With ωB97M-V//r2SCAN+rVV10, we obtain for the reaction O-H* + Mn(EtCp)2 → O-Mn(EtCp)* + EtCpH (first ligand exchange) on hydroxylated (-111) surface of monoclinic HfO2, bearing 2.3 terminal and 2.3 bridging OH groups per square nanometre (1.31 nm² cell) (remark: not checked against measurements; the gas's spin state is unsure) an energy change on going from the separated reactants to the separated products of -1.11 eV, a reaction energy for the lowest-energy site found, between separated reactants and separated products of -1.28 eV and a ΔE_rxn from the separated reactants to the adsorbed products, prior to desorption of -1.67 eV.

With r2SCAN on HSE06 geometries, we obtain for the (Al_Si–Ge_Si) defect complex in 4H-SiC (4H polytype, charge 0, spin 1/2, on the hexagonal site of Si and the hexagonal site of Si, about C1 symmetry, nucleus: C with 2 Si at 1.84 to 1.85 Å, 1 Ge at 1.95 Å and 1 Al at 1.99 Å, 3.17 Å from the atom with the most spin) (remark: probably depends on the cell's size) a Voronoi atomic spin population ρ of 0.117 electrons.

Calculations on Ta on Ti's site in rutile TiO2 (P42/mnm) (charge 0, spin 1/2, about C2v symmetry, nucleus: O with 3 Ti at 1.86 to 2.03 Å, 2.03 Å from the atom with the most spin, mean of 2 alike, the lower in isotropic coupling's size of 2 such) with DD-PBE0 on HSE06 geometries (remark: the defect's images may have set the spin's place) yield an isotropic hyperfine parameter a for ¹⁷O of 5.33 MHz, an A_dip(¹⁷O) (A∥ = A_iso + 2A_dip) of -2.42 MHz and a Voronoi atomic spin population ρ of 0.012 electrons.

With rev-vdW-DF2, we obtain for the reaction Ru(EtCp)(dmpd)* → Ru(dmpd)* + (EtCp)* on Ru(10-15) precovered with 5.9 CO per nm² (1.69 nm² cell, dmpd: 2,4-dimethylpentadienyl) (remark: this method missed its lab check on clean surfaces' barriers; any barrier to entering the layer is left out; no saddle was found on the path) a top of the proposed energy profile, with the gas-phase reactant as the zero of energy of -3.62 eV.